First-principles data

Calculations on an In atom (neighbours O at 2.06, 2.18, 2.25 and 2.32 Å; H at 1.72 Å; nearest metal Zn at 3.11 Å; 1.72 Å from the defect) at interstitial H (charge -1; as H on metal; nearest metals In at 1.7 Å, Zn at 3.2 Å, Ga at 3.4 Å, Ga at 3.7 Å and Zn at 3.8 Å) in amorphous InGaZnO4 of low density (4.75 g/cm³) with HSE06 ΔSCF on r2SCAN geometries (remark: not checked against measurements; a learned potential made the glass; usually not the lowest form at this charge; without the cell's charged background, about 0.2 eV higher per unit of positive charge) yield a ΔBE(In 3d) relative to the In mean in the defect-free film of -0.53 eV.